Computed values

With HSE, we obtain for a substitutional Re impurity at the Hf site in ordered Hf0.5Zr0.5O2 (P21, No. 4) (an ordered alloy) a shortest Re–O separation, defect charge +3 of 1.75 Å, a Δr(Re) from the lattice site, q = +3 of 0.06 Å, a shortest Re–O separation, defect charge +2 of 1.82 Å, a Δr(Re) from the lattice site, q = +2 of 0.05 Å, a shortest Re–O separation, defect charge +1 of 1.94 Å and a Δr(Re) from the lattice site, q = +1 of 0.05 Å.